cyclo[CH(SiI3)CHCHCHCH] adsorbed on Si-terminated ZrSi2(021) (axes c < a < b); rev-vdW-DF2 (remark: this method missed its lab check on binding energies); harmonic Gibbs free energy of adsorption at 10 Pa and 200 °C -0.14 eV; harmonic Gibbs free energy of adsorption at 10 Pa and 300 °C 0.19 eV; harmonic Gibbs free energy of adsorption at 10 Pa and 400 °C 0.51 eV
amorphous Si40O40N18C10H14 cell representing SiOCN with 11 at.% H, reaction Si-C + H2S → Si-SH + H-C of one molecule with one Si-C bond, at one 2.03 Å bond picked for a low transition state, with the attacked Si bonded to 1 O, 1 N and 2 C, and the leaving C to 4 Si at angles of 99°, 115° and 116° to the bond, in the product; r²SCAN+rVV10 (remark: the glass is a bond-switching model); Si–C distance (attacked atom to leaving atom) 3.42 angstrom; distance from the molecule-derived S to the attacked Si site 2.18 angstrom; separation of the migrating hydrogen from the molecule-derived sulfur 3.45 angstrom; C(leaving)–H(transferred) distance 1.09 angstrom
4H-silicon carbide, C_{Si}-N_{C} pair, 4H polytype, charge 0, spin 1/2, on the hexagonal site of C and the quasi-cubic site of Si, about Cs symmetry, nucleus: C with 1 C at 1.57 Å and 3 Si at 1.91 to 1.93 Å, 1.57 Å from the atom with the most spin; DD-PBE0 on HSE06 geometries; carbon-13 contact hyperfine coupling -19.5 MHz; anisotropic ¹³C HFC A_aniso (A∥ = A_iso + 2A_aniso) 1.49 MHz; local spin population from Voronoi analysis 0.017 electrons
Si dangling bond (backed by three C) with N in place of the Si near the interface of nitrided SiO2 on the polar faces of 4H-SiC, 0.7 Å into the 4H-SiC from interface 1, the Si face, (0001), of 4H-SiC against nitrided SiO2; HSE06 (remark: one site in one model; one charge is only metastable; this method missed its lab check); trap energy E_T − E_V for the +2/+1 transition, with E_V of 4H-SiC -0.27 eV; trap energy E_T − E_V for the 0/-1 transition, with E_V of 4H-SiC 3.17 eV; trap energy E_T − E_V for the -1/-2 transition, with E_V of 4H-SiC 3.33 eV
amorphous Ga2O3, O atom (bonded to 3 Ga at 1.84 to 1.94 Å) (the highest in coupling of 3 such), defect-free, quenched sample 5; LAK on r²SCAN geometries (remark: such values missed their lab check; a learned potential made the glass); ¹⁷O quadrupolar coupling constant C_Q 4.08 MHz
alpha-germanium, Al_{Ge}-Al_{Ge} pair, net spin 1 μB at charge -1 and 0 μB at charge -2; DD-r²SCAN (remark: the pair isn't bound at some charges; such values missed their lab check); vertical PL energy, conduction band electron captured by the defect at q = -1 0.25 eV; E_abs for hole photoemission to the valence band from q = -1 (vertical) 0.45 eV
hexagonal tantalum diboride (space group P6/mmm), vacancy-mediated Mn diffusion, on Ta's site, paired with a vacancy of Ta; RPBE on r²SCAN geometries (remark: not checked against measurements; an upper bound; activation energies built on it missed their lab check); E_m in the (001) plane 4.92 eV; E_m (3D), upper bound 6.86 eV; highest saddle-point energy for solute jumps, relative to the most stable solute–vacancy pair 1.76 eV
monoclinic hafnium oxide, La_{Hf}-Cu_{i} pair, charge -1, spin 1/2, about C1 symmetry, nucleus: Hf with 7 O at 2.10 to 2.26 Å and 1 Cu at 2.69 Å, 2.69 Å from the atom with the most spin; HSE06 (remark: hardly checked against measurements for such a metal; this charge is never the stable one; the orbital term is left out, and may be large; the isotropic part lacks core polarization); isotropic component of the ¹⁷⁷Hf hyperfine tensor -1.06 MHz; dipolar ¹⁷⁷Hf hyperfine coupling constant T (A∥ = a_iso + 2T) 3.89 MHz
antipolar Pbca phase of HfO2 with Nd substituted on 6.25% of the cation sites and 1.56% of the O sites vacant for charge compensation, clamped to the polar phase's (111) plane at 0% biaxial strain, in its own lowest orientation, one quasi-random Hf30Nd2O63 cell; PBEsol (remark: not checked against measurements); ΔE relative to the polar Pca2_1 film -10.3 meV per formula unit
reaction AlCl* → Al* + Cl* on Al/Rh-terminated RhAl(110) precovered with 4.9 AlCl per nm², 1.01 nm² cell; r²SCAN+rVV10//rev-vdW-DF2 (remark: the same calculation in rev-vdW-DF2 missed its lab check on clean surfaces' barriers; the barrier may be too high, as the path starts above the reactants' lowest state; any barrier to entering the layer is left out); TS energy vs. gas-phase reactant -1.61 eV
the second transition state in the aqueous cleavage of the Si-C bond of Si(OH)F2-CH2SiH3 (a cluster model of SiC or SiCO) by water (helped by NH3), 3 further explicit waters, etchant at 1 mol/L, associative path; at this point: Si-C breaks and H transfer; B3LYP-D4/C-PCM; silicon–carbon separation along the bond to the leaving group 2.748 angstrom; unsigned wavenumber of the imaginary mode 437 cm⁻¹
amorphous In-Ga mixed oxide with a molar In-to-Ga ratio of 1:5, Ga atom (bonded to 4 O; 3.78 Å from the defect) at an O vacancy with one H 3.2 Å away (charge -1; as H on metal; the missing O was bonded to 3 Ga; the metals nearest to the vacant site are Ga at 1.6 Å, In at 1.8 Å, Ga at 2.1 Å, Ga at 3.1 Å and Ga at 3.4 Å); LAK on r²SCAN geometries (remark: such values missed their lab check; a learned potential made the glass; metals trap two of the electrons, and in HSE06 such forms are almost never as stable as charge +1); ⁷¹Ga quadrupole coupling C_Q (eQV_zz/h) -16.9 MHz
polar o-phase of Hf0.5Zr0.5O2 (Pca2₁), clamped to the polar phase's (011) plane at +1% biaxial strain, in its own lowest orientation, one quasi-random Hf16Zr16O64 cell; r²SCAN+rVV10; crystal volume per cation-sublattice site 33.90 Å3; σ_∥ (mean in-plane stress, tensile positive) 3.7 GPa
N_O near the interface of the SiO2-capped polar faces of Al0.25Ga0.75N, 5.6 Å into the amorphous SiO2 from interface 1, the metal face, (0001), of Al0.25Ga0.75N against SiO2, at a site bonded to 2 Si; HSE06 (remark: one site in one model); total spin magnetisation in charge state 0 1 μ_B; shortest bond length of the N atom, to Si, charge state 0 1.726 angstrom; Q(N) from IAO analysis, charge state 0 -0.80 e; largest atomic Hirshfeld spin population, on N, charge state 0 0.77 μ_B
amorphous In-Ga-Zn oxide (In:Ga:Zn = 2:1:1), O atom (bonded to 2 In, 1 Ga and 1 Zn at 1.91 to 2.21 Å), defect-free, quenched sample 8; LAK on r²SCAN geometries (remark: such values missed their lab check; a learned potential made the glass; the sign means little, as η is near 1); ¹⁷O quadrupolar coupling constant C_Q -2.93 MHz
Si–Ge bond scission in Si(OH)3-GeH3, a molecular model of SiGe, via acidic hydrolysis with H3O⁺ in water, 3 further explicit waters, etchant at 1 mol/L, associative path; ωB97M-V/SMD//B3LYP-D4 (remark: this method missed its lab check; probably too high, as the hydronium must stay beside the bond); relative electronic energy of the product complex (separated reactants set to zero) -120.3 kJ/mol
orthorhombic nickel monosilicide (space group Pnma), vacancy-mediated Pt diffusion, starting from Pt on Si's site and a vacancy of Si, whose lowest pair has Pt moved to Ni's site, axes b < a < c, rich limits set by the pure elements or spontaneous vacancies, ignoring other compounds; optB86b-vdW on r²SCAN geometries (remark: the same calculation in r2SCAN missed its lab check; may not be converged with the cell's size; diffusion in real samples may be far faster); Ni-rich activation energy for diffusion via equilibrium vacancies 1.84 eV; Si-rich activation energy for diffusion via equilibrium vacancies 2.82 eV
gaseous ZrEt4, name: tetraethylzirconium; binary-encounter-Bethe (BEB) theory on G0W0 levels//ωB97X-D3(BJ) (remark: not checked against measurements); maximum of the total ionization cross section σ_ion(E) for electron collisions 31.4 Å²; electron energy at the peak of the ionisation cross section 69 eV
amorphous Ga-Zn mixed oxide with a molar Ga-to-Zn ratio of 5:1, O atom (neighbours Ga at 1.86 Å (which has 3 O), Ga at 1.91 Å (5 O), Ga at 1.96 Å (5 O); 2.92 Å from the defect) at interstitial H (charge -1; as H on metal; nearest metals Ga at 1.5 Å, Ga at 2.5 Å, Ga at 2.8 Å, Ga at 2.9 Å and Ga at 2.9 Å); HSE06 ΔSCF on r²SCAN geometries (remark: not checked against measurements; a learned potential made the glass; usually not the lowest form at this charge; includes a lasting rearrangement of the glass; without the cell's charged background, about 0.2 eV higher per unit of positive charge); core-electron binding energy shift ΔCEBE of O 1s from the O mean in the defect-free film -0.60 eV
wurtzite gallium nitride, As_{N}-Sc_{Ga} pair, charge +2, spin 1, about Cs symmetry, nucleus: Sc with 4 N at 2.04 to 2.26 Å, 1 As at 2.52 Å and 3 Ga at 2.73 Å, part of the defect, 2.52 Å from the atom with the most spin; PBEsol on HSE06 geometries (remark: not checked against measurements); C_Q(⁴⁵Sc) -16.3 MHz
the gas-phase ligand exchange RhCl(PF3)2 + SiH2I2 → RhI(PF3)2 + SiH2ClI; PBE0-D3(BJ)//ωB97X-D3(BJ) (remark: not checked against measurements); ΔH_rxn at 298 K -45.8 kJ/mol
trigonal diniobium nitride (space group P-31m), vacancy-mediated Mn diffusion, on Nb's site, paired with a vacancy of Nb; optB86b-vdW on r²SCAN geometries; transition-state manganese magnetic moment 1.37 μ_B
wurtzite ZnO (space group P63mc), Ag on Zn's site next to In on Zn's site, charge +1, spin 1/2, about C1 symmetry, nucleus: Zn with 4 O at 1.95 to 1.99 Å, 3.05 Å from the atom with the most spin; HSE06 (remark: the isotropic part lacks core polarization); smallest-magnitude principal value of the ⁶⁷Zn hyperfine tensor -4.66 MHz; intermediate-magnitude principal value of the ⁶⁷Zn hyperfine tensor -6.90 MHz; zinc-67 hyperfine interaction along the principal axis of strongest coupling -7.39 MHz
the aqueous cleavage of the Si-O bond of Si(OH)F2-OSiH3 (a cluster model of SiO2) by H3PO4, 4 further explicit waters, etchant at 1 mol/L, associative path; LC-ωPBE-D3(BJ)/SMD//B3LYP-D4 (remark: this method missed its lab check); Gibbs energy change ΔG for forming the prereaction complex from the separated reactants at 25 °C 12.1 kJ/mol; ΔG of TS1 for Si-O bond formation at 25 °C with respect to the separate reactants 32.5 kJ/mol; Gibbs free energy of the first intermediate (adduct) relative to the separated reactants at 25 °C 12.2 kJ/mol; relative free energy at 25 °C of the adduct formed as the second intermediate, with the sum of the isolated reactants set to zero 35.3 kJ/mol; Gibbs energy ΔG of the Si–O bond-breaking transition state TS3 at 25 °C referenced to infinitely separated reactants 50.7 kJ/mol; product-complex free energy at 25 °C, referenced to the free reactants 33.1 kJ/mol
InGaZnO4 quenched into the amorphous state at 270 K ps⁻¹, Zn atom (bonded to 4 O; 3.82 Å from the defect) at two interstitial H from a split H2 (charge 0; as one H on metal and a hydroxyl; the metals nearest to either H are Zn at 1.7 Å, In at 2.1 Å, Zn at 2.5 Å, Zn at 2.5 Å and In at 2.7 Å); r²SCAN (remark: such values missed their lab check; a learned potential made the glass); ⁶⁷Zn NMR quadrupolar coupling parameter C_Q 22.9 MHz; η (EFG) 0.36
Si0.5Ge0.5(100)-(2×1), with one H on each dimer atom, etch step (*Ge)(*Si)GeF2 + HF(g) → (*Si)GeF3 + *GeH (HF breaking the Ge-Ge back bond; once the site has reacted with 1 HF), at the Ge that starts bonded to F at 1.75, F at 1.77, Si at 2.39 and Ge at 2.43 Å, whose 2.43 Å bond breaks, 1.22 nm² cell; transition-state theory on HSE06-D3(BJ)//r²SCAN+rVV10 with a ωB97M-V cluster correction (remark: r2SCAN+rVV10 missed its lab check on barriers; one random arrangement of the alloy); log10(r/s⁻¹) for barrier crossing per vacant site from the gas at 1 Torr and 25 °C -26.1; log10(r/s⁻¹) for barrier crossing per vacant site from the gas at 1 Torr and 250 °C -13.7; log10(r/s⁻¹) for barrier crossing per vacant site from the gas at 1 Torr and 600 °C -6.9; log₁₀ of the surface reaction rate constant k (s⁻¹) from the adsorbed state at 25 °C -22.7; log₁₀ of the surface reaction rate constant k (s⁻¹) from the adsorbed state at 250 °C -7.6; log₁₀ of the surface reaction rate constant k (s⁻¹) from the adsorbed state at 600 °C 0.4
third transition state in the aqueous cleavage of the Si-O bond of SiF3-OHf(OH)3 (a cluster model of a silicate of Hf) by H3PO4, 3 further explicit waters, etchant at 1 mol/L, associative path; at this point: Si-O breaks; B3LYP-D4/C-PCM; silicon–oxygen separation along the bond to the leaving group 2.593 angstrom; unsigned wavenumber of the imaginary mode 39 cm⁻¹
h-boron nitride, Al_{B}-Si_{B} pair, at the measured lattice, charge -1; r²SCAN; N Bader charge (one atom, 3.8 Å from the defect center) -2.20 e; N Bader charge (one atom, 4.0 Å from the defect center) -2.20 e
clean (111) surface of copper, one impact of a neutral 5 eV Cl atom, incident along the normal, on a line that passes 0.71 Å from Cu at the top and 1.90 Å from Cu at the top, slab at 0 K; r²SCAN molecular dynamics (remark: the total energy wasn't well conserved; one trajectory, not a mean); final E_k(remaining atoms) at t = 495 fs 2.49 eV; end-of-run PE gain (after 495 fs) -1.15 eV; dissipated energy E_diss from damping that mimics the surrounding solid (end of run, 495 fs) 3.45 eV
H* release from Mo((CH3)3CN)2(N(CH3)2)2* to form Mo((CH3)3CN)2(CH3NCH2)(N(CH3)2)* on Mo(110) bearing a coadsorbed Si layer of 14.3 atoms per nm², 1.75 nm² cell; optB88-vdW//rev-vdW-DF2 (remark: this method puts whole depositions too far uphill; an adsorbed state may be short-lived; the surface itself rearranges); ΔE_rxn (species adsorbed separately) -0.38 eV
anosovite-type tantalum(V) nitride, point defect Sc_{Ta}, on the 4c site with 6 N neighbours at a mean 2.08 Å; r²SCAN with HSE06 band edges (remark: less sure for a partly filled d or f shell); (+3/+2) triple donor level above the valence band 0.72 eV; (+3/+2) triple donor level below the conduction band 1.55 eV; (+2/-2) transition level above the valence band 0.84 eV; (+2/-2) transition level below the conduction band 1.43 eV
hexagonal zirconium (space group P63/mmc), migration of the C interstitial; RPBE on rescaled r²SCAN geometries (remark: the same calculation in r2SCAN missed its lab check on diffusivities); diffusion barrier in the (001) plane without zero-point correction 2.15 eV; energy barrier to diffusion parallel to the (001) plane with zero-point vibrational energy from r2SCAN 2.11 eV